{"formula": "VRuCoGa", "sg": "P4mm", "xc": "r²SCAN", "density of states within about 0.2 eV of the Fermi level [states/eV per atom]": 0.569, "mean Fermi velocity [10⁵ m/s]": 1.960, "spin polarisation near the Fermi level [%]": 83.38, "shear modulus (Hill average) [GPa]": 102.2, "Young's modulus (Hill average) [GPa]": 264.3, "elastic constant C11 [GPa]": 346.3}
{"formula": "CoPt5Zn4", "sg": "P4/mmm", "case": "(001) biaxial strain, ε_∥ = +1%, ε_⊥ = 0", "xc": "GGA-PBEsol", "density of states within about 0.2 eV of the Fermi level [states/eV per atom]": 0.455, "spin polarisation near the Fermi level [%]": -43.68, "largest spin moment on one atom [μB]": 2.016, "energy relative to the unstrained cell [meV/atom]": 3.929, "mean in-plane stress, positive in tension [GPa]": 4.427}
{"formula": "Cu4AgGa", "sg": "Cmmm", "xc": "GAM", "density of states within about 0.2 eV of the Fermi level [states/eV per atom]": 0.303}
{"formula": "V4N", "sg": "Pm-3m", "case": "+1% equibiaxial strain in (110)", "xc": "GGA-PBEsol", "density of states within about 0.2 eV of the Fermi level [states/eV per atom]": 1.180, "energy relative to the unstrained cell [meV/atom]": -0.452, "mean in-plane stress, positive in tension [GPa]": -0.481}